Calculated properties

r2SCAN run on Rh (Fm-3m, No. 225), complex of two manganese atoms replacing two rhodium atoms, separated by 2.71 Å in a supercell with 108 lattice sites, nominal site-to-site distance 2.69 Å, 4 host atoms adjacent to both, local moments oppositely aligned (remark: this functional magnetizes the host in some of these cells, perhaps spuriously) finished: magnetic moment of Mn = 3.72 μB
HSE06 run on Si on Ga's site with added H near the interface of Si3N4 on the polar faces of Al0.25Ga0.75N, Al0.25Ga0.75N side of interface 1 with Si3N4 (Al0.25Ga0.75N(0001), metal polarity), distance 3.2 Å (remark: one site in one model; not checked against measurements) finished: binding energy (positive if bound) relative to interstitial H 5.8 Å into the Al0.25Ga0.75N (Fermi level at the CBM of Al0.25Ga0.75N) = 0.40 eV